Computed values

| Compound | Symmetry | Case | Method | Remark | Result |
|---|---|---|---|---|---|
| NbF4 adsorbed on Si-terminated NbSi2(10-12) | - | - | detailed balance with unit sticking on RPBE//rev-vdW-DF2 | the same calculation in rev-vdW-DF2 missed its lab check on binding energies; some starts fell apart, so it may be short-lived | log10 of the desorption rate constant in s⁻¹ at 200 °C 4.9; log10 of the desorption rate constant in s⁻¹ at 300 °C 7.0; log10 of the desorption rate constant in s⁻¹ at 400 °C 8.5 |
| amorphous-phase InGaZnO4 | - | Zn atom (bonded to 4 O; 3.25 Å from the defect) at an O vacancy holding one H (charge +1; as H on metal; the missing O was bonded to 1 Ga and 2 Zn; nearest metals Ga at 1.7 Å, Zn at 2.2 Å, Zn at 2.3 Å, Ga at 3.2 Å and Ga at 3.4 Å) | r²SCAN | not checked against measurements; a learned potential made the glass; without the cell's charged background, about 0.2 eV higher per unit of positive charge; with the core hole its sign may differ | Zn 1s binding energy shift in the initial-state approximation, relative to the Zn mean in the pristine film 0.02 eV; initial-state Zn 1s core-level shift (CLS) from the same atom's binding energy in the pristine structure 0.13 eV |
| HCl-treated amorphous HfO2 with 5.0 HCl/nm² adsorbed on a surface that started with 6.7 OH/nm² | - | reaction HCl(g) → HCl(surface, split or whole), 1.20 nm² slab cell | RPBE//r2SCAN+rVV10 | not checked against measurements; a rebuilt layer, which a real surface needn't reach; one patch of a glass that a learned potential made | mean differential reaction energy over the range from zero to this coverage -0.50 eV; ΔEr averaged over the coverage interval starting at 3.3 nm⁻² and ending at this coverage -0.14 eV |
| second transition state in the aqueous cleavage of the B-N bond of B(OH)2-NHB(NH2)2 (a cluster model of boron nitride) by water | - | 3 further explicit waters, in pure water, associative path; at this point: 3 H transfers | ωB97M-V/SMD//B3LYP-D4 | - | Wiberg index of the scissile B–N bond to the leaving group 0.73; IAO charge on the central B atom 0.85 e; partial charge on the leaving nitrogen from intrinsic atomic orbital analysis -0.86 e |
| polar orthorhombic (Pca21) ZrO2 with Ca on 6.25% of the cation sites and W on 6.25% of the cation sites | - | stress-free, one quasi-random Zr28Ca2W2O64 cell | r2SCAN+rVV10 | - | effective number of nearest neighbors of O 3.2; average bond length of O 2.126 Å |
| β-silicon nitride | P6_3/m | C on the N site (C_N), N site type: 3 × Si at mean 1.73 Å, spin polarization 0 μB at q = +1 and 1 μB at q = 0 | DD-r2SCAN | - | configuration-coordinate difference ΔQ between the q = +1 and q = 0 equilibrium geometries 3.39 amu^½ Å; maximum displacement of any atom between the q = +1 and q = 0 geometries 0.62 Å |
| W(110)/a-SiO2/W(110) MIM stack with an additional O areal density of 1.8 nm⁻² | - | at interface 2 | r²SCAN | one small model of the interface; the same calculation in HSE06 failed its lab check | n-type Schottky barrier height (metal Fermi level to oxide CBM) 2.57 eV |
| S substituting for Al at the metastable form of the coincidence interface of RuAl(110) with O-terminated α-quartz SiO2(0001) | - | one solute per 1.26 nm² of interface, lattice-matched at 10:6 surface cells with a 0° twist, mismatch strain of 1.1% and -1% taken up by SiO2 | PBEsol | not checked against measurements; an idealized interface, with no sites tried inside the SiO2; the partner has distorted; the clean interface may be only metastable; the interface was relaxed in a higher electronic state; the solute relaxes over 1 Å off that site | lowest segregation energy, referenced to a substitutional site in bulk RuAl (negative values favour segregation) -0.96 eV |
| Cu/Pd(110) (single adatom) | - | - | transition-state theory on PBEsol | the same calculation in r2SCAN+rVV10 missed its lab check on barriers; the prefactor is assumed, and may be tenfold off | adatom-surface atom exchange rate per path at 25 °C 270 s⁻¹; adatom-surface atom exchange rate per path at 100 °C 27000 s⁻¹; adatom-surface atom exchange rate per path at 250 °C 5.3e+06 s⁻¹; adatom-surface atom exchange rate per path at 400 °C 9.8e+07 s⁻¹ |
| H/Si(100)-(2×1) (1 H on each dimer atom) | - | ordered monolayer of the alkene C13H24 (Si-H* + R-CH=CH2 → Si-CH2CH2R*, R = undec-10-enyl), grafting density 3.38 molecules/nm², 2 per simulation cell | BEEF-vdW on rev-vdW-DF2 geometries | not checked against measurements | energy change per molecule on reaction of the gas with the uncoated surface (negative if energy is released) -1.73 eV |
| splitting of SiH3OC(CH3)(CHC(CH3)(O))* on Ir(211) into co-product adsorbates acetylacetonate (acac*) and SiH3* | - | acac: acetylacetonate | harmonic transition-state theory on r2SCAN+rVV10//rev-vdW-DF2 | the same calculation in rev-vdW-DF2 missed its lab check on barriers; a lower, chelated state may have been missed; the path may rise further; the barrier may be far too high, as the path may not begin at the reactant's lowest pose; it probably has a faster way to split; only an estimate, as no saddle converged; a reactant or product has no intact minimum; further bonds break past the saddle | log10 kf(200 °C) in s⁻¹ 9.2; log10 kf(300 °C) in s⁻¹ 9.8; log10 kf(400 °C) in s⁻¹ 10.2 |
| dipolar dissociation (DD) channel e⁻ + ReS2 → S⁻ + [ReS]⁺ + e⁻ (gas phase) | - | - | r2SCAN-D4//ωB97X-D3(BJ) | not checked against measurements | thermodynamic threshold (T = 0 K) 11.21 eV |